Within GGA-PBEsol, the band of the antisymmetric Pt-C stretch of CH3 bonded to Pt (mixed with the skeletal bend at CH bonded to two C and Pt; 3 modes per cell) at the reacting site after the step Pt(MeCp)Me3 → C9H15Pt* + H* (Pt(MeCp)Me3 dissociates at a C-H bond of the ring's methyl) on Ru(0001), with a quarter layer of O in hcp hollows (2×2) (1.0 nm² cell) (remark: the product may have lower forms) is found to have a mean internuclear distance r of the bonds taking part in the stretch of 2.049 Å.
Within rev-vdW-DF2, the band of the O-H stretch of weakly hydrogen-bonded OH bonded to Si (the lower in wavenumber of 2 such; 2 modes per cell) at the reacting site before the step O-H* + SiMe3(NEt2) → O-SiMe2(NEt2)* + CH4 on α-cristobalite SiO₂(101) surface with 4.9 single silanol groups per nm² (1.6 nm² cell) is found to have a mean internuclear distance r of the bonds taking part in the stretch of 0.981 Å.
The band of the O-H stretch of hydrogen-bonded OH bonded to two Hf (one mode per cell) at the reacting site before the step O-H* + SiMe3(NMe2) → O-SiMe3* + HNMe2 on a-HfO₂ (6.7 OH/nm²) (1.2 nm² cell) was studied in GGA-PBEsol (remark: one small patch, and a learned potential made the glass), where its mean internuclear distance r of the bonds taking part in the stretch equals 0.994 Å.
The band of the antisymmetric Al-O stretch of O bonded to two Al and Hf (mixed with the skeletal bend at Al bonded to six O; antisymmetric Al-O stretch of OH bonded to two Al; one mode per cell) at the reacting site after the step O-H* + Hf(OMe)4 → O-Hf(OMe)3* + MeOH on hydroxylated α-Al₂O₃(0001) (15.3 bridging OH/nm²) (1.4 nm² cell) was studied in GGA-PBEsol (remark: the product may have lower forms), where its mean internuclear distance r of the bonds taking part in the stretch equals 1.839 Å.
The band of the Ni-C stretch of C bonded to Ni and O (one mode per cell) at the reacting site after the step Ni(CO)4 → Ni(CO)3* + CO* on bare Rh(111) (1.0 nm² cell) was studied in GGA-PBEsol (remark: the product may have lower forms), where its mean internuclear distance r of the bonds taking part in the stretch equals 1.764 Å.
Within r²SCAN+rVV10, the band of the antisymmetric N-H stretch of hydrogen-bonded NH2 bonded to Si (one mode per cell) at the reacting site after the step N-H* + N-Hf(NH2)3* → (N)2Hf(NH2)2* + NH3 (earlier: HfCl4 binds at N-H and loses Cl as HCl, then NH3 replaces the grafted group's Cl with NH2, releasing HCl (three times)) on β-Si₃N₄(0001) with NH₂ and NH coverages of 6.0 and 6.0 nm⁻² (1.5 nm² cell) (remark: the product may have lower forms) is found to have a mean internuclear distance r of the bonds taking part in the stretch of 1.016 Å, an interatomic force constant along the bond axis, from the Cartesian Hessian of 39.8 eV/Å² and a d(H···N) of 2.35 Å.
The band of the C-H stretch of CH3 bonded to N (the lower in wavenumber of 2 such; one mode per cell) at the reacting site after the step SiMe3(NMe2) → SiMe3* + NMe2* on bare Mo(110) (1.1 nm² cell) was studied in r²SCAN+rVV10 (remark: the product may have lower forms), where its mean internuclear distance r of the bonds taking part in the stretch equals 1.105 Å and its interatomic force constant along the bond axis, from the Cartesian Hessian equals 25.8 eV/Å².
The band of the O-H stretch of hydrogen-bonded OH bonded to Si (one mode per cell) at the reacting site after the step O-H* + HfCl4 → O-HfCl3* + HCl on Si(111)–OH at 100% coverage of the Si atop sites (1.2 nm² cell) was studied in rev-vdW-DF2 (remark: an idealized termination; the product may have lower forms), where its mean internuclear distance r of the bonds taking part in the stretch equals 0.986 Å.
The band of the N-C stretch of CH3 bonded to N (mixed with the C-C stretch of CH3 bonded to C; the lower in wavenumber of 2 such; 3 modes per cell) at the reacting site after the step Ge-H* + Hf(NEtMe)4 → Ge-Hf(NEtMe)3* + HNEtMe on (2×1)-reconstructed Ge(100) surface with each dimer atom capped by a single H (1.3 nm² cell) was studied in r²SCAN+rVV10 (remark: the product may have lower forms), where its mean internuclear distance r of the bonds taking part in the stretch equals 1.453 Å, its interatomic force constant along the bond axis, from the Cartesian Hessian equals 19.2 eV/Å² and its proportion of the band due to the named motion equals 44 %.
Within rev-vdW-DF2, the band of the Ga-O stretch of O bonded to Ga and Si (mixed with the Si-O stretch of O bonded to Ga and Si; one mode per cell) at the reacting site before the step O-H* + O-SiH3* → (O)2SiH2* + H2 (earlier: SiH3(NiPr2) binds at O-H and loses NiPr2 as HNiPr2) on a-InGaZnO₄ (6.9 OH/nm²) (1.2 nm² cell) (remark: one small patch, and a learned potential made the glass) is found to have a mean internuclear distance r of the bonds taking part in the stretch of 1.806 Å.